Calculated properties

* Cd₆S₂Te₃Se (No. 8): HSE calculated smallest valence-to-conduction band gap at the same k-point 0.964 eV
* Fr2KLaI6 (Fm-3m): HSE E_form -1.76 eV/atom
* Al₂PAs (No. 115), +1.2% uniaxial strain along [001]: AM05 calculated bandgap energy 1.14 eV
* intermetallic Ti₈Hg (No. 139): PET-MAD-S 1.6 (machine-learned potential) compression modulus 103 GPa
* intermetallic RuAl₃ (No. 15): HISS electronic DOS in a window of about ±0.2 eV centered on the Fermi energy 0.434 states/eV per atom
* RuPtCuAl3 (I4/mmm): LAK (remark: doubtful: it includes the strain energy of another functional's geometry) E_form -0.73 eV/atom
* intermetallic CaAg (No. 63): HSE lowest optical-branch frequency at the BZ center (negative for an imaginary mode) 75.14 1/cm
* intermetallic Ti₃Zr (No. 187): GGA-PBEsol calculated bandgap energy 0.00 eV; vs experimental value: Ti0.75Zr0.25 (alloy, α (hcp), P63/mmc): band gap 0 eV (a metal, no gap)
* intermetallic PtIr (No. 59): BEEF-vdW electronic DOS in a window of about ±0.2 eV centered on the Fermi energy 1.240 states/eV per atom, avg. Fermi velocity vF 3.662 10⁵ m/s, ħω_p (directional average) 6.528 eV, bulk resistivity × MFP, directional mean 5.734 10⁻¹⁶ Ω m²
* Li₂Ba₂SbBi (No. 187): SG4 cell volume per atom 31.4 Å³ per atom
* chalcopyrite magnesium silicon arsenide: DFT-LDA cell volume per atom 22.8 Å³ per atom
* scandium lutetium oxide ScLuO₃ (No. 187): GGA-PBEsol lowest optical-branch frequency at the BZ center (negative for an imaginary mode) 143.5 1/cm, orientationally averaged electronic relative permittivity εr,∞ 3.898, directionally averaged long-wavelength refractive index 1.974, ne − no 0.327
* intermetallic MoCr₇ (No. 139), -2% biaxial strain in the (001) plane: GGA-PBEsol (remark: without LO-TO splitting) highest-frequency Γ mode without LO–TO splitting 349 1/cm
* rock-salt ZrC (Fm-3m): DFT-LDA E_form -0.93 eV/atom; vs experimental value: formation enthalpy -197 kJ/mol, or -1.02 eV/atom (fcc metal sublattice, 298 K)
* zirconium niobium vanadium germanide ZrNbV₂Ge₂ (No. 99): HSE (remark: without LO-TO splitting) highest-frequency Γ mode without LO–TO splitting 346 1/cm
* W₂CSi (No. 25): r²SCAN calculated bandgap energy 0.00 eV
* Na₂S₂O₅ (No. 11): HISS calculated bandgap energy 5.28 eV
* platinum digermanide (PtGe₂) (No. 58), +1.2% uniaxial strain along [001]: r2SCAN+SOC calculated bandgap energy 0.00 eV; vs experimental value: unstrained PtGe2 (Pnnm): band gap 0 eV (metallic, no gap)
* BeCdO2 (I-42d), at 6 GPa: GGA-PBEsol (remark: without LO-TO splitting) highest-frequency Γ mode without LO–TO splitting 747 1/cm
* HgTlAlSeTe₃ (No. 1): HSEsol cell volume per atom 31.5 Å³ per atom
* GeHf2SiSb2 (P-4m2), on the lattice of GeNb2SiSb2: r²SCAN c-axis resistivity scaling figure of merit (ρ0λ) 48.12 10⁻¹⁶ Ω m²
* CdZn3O4 (P-4m2): DFT-LDA E_form -1.56 eV/atom
* intermetallic LaPtAuIn (No. 160): AM05 E_form -0.74 eV/atom
* GaAsSiSe (No. 156): rev-vdW-DF2 elastic constant C13 14.24 GPa, elastic constant C33 25.78 GPa, elastic constant C44 9.82 GPa, Poisson's ratio (Hill) 0.238
* intermetallic Sc₄Zr₃TiIn₄ (No. 12): HISS cell volume per atom 22.3 Å³ per atom
* sodium lanthanum vanadium oxide NaLaVO₄ (No. 129): r²SCAN (remark: not the ground state) E_form -2.94 eV/atom
* AlB₂As₃ (No. 119), at 7.5 GPa: PET-OMat-S (machine-learned potential) average lattice thermal conductivity at 300 K 91.02 W m-1 K-1, lattice thermal conductivity perpendicular to the c axis at 300 K 109.3 W m-1 K-1, c-axis lattice thermal conductivity at 300 K 54.54 W m-1 K-1, orientation-averaged phonon thermal conductivity at 300 K for isotopically pure material 92.44 W m-1 K-1
* Na2Pb2S3 (C2/m), -0.75% uniaxial strain along [001]: r2SCAN+rVV10+SOC calculated smallest valence-to-conduction band gap at the same k-point 1.243 eV
* scandium silicide Sc₂Si (No. 189), on the lattice of Ti2Si: r²SCAN electronic DOS in a window of about ±0.2 eV centered on the Fermi energy 1.025 states/eV per atom
* Pt5Li (C2/m): HSE electronic DOS in a window of about ±0.2 eV centered on the Fermi energy 0.572 states/eV per atom
* yttrium zirconium nitride Y₂ZrN₃ (No. 164), at 16 GPa: r2SCAN+D3(BJ) electronic DOS in a window of about ±0.2 eV centered on the Fermi energy 0.170 states/eV per atom
* YRuPdSi2 (I-4m2): LDA (VWN) electronic DOS in a window of about ±0.2 eV centered on the Fermi energy 0.475 states/eV per atom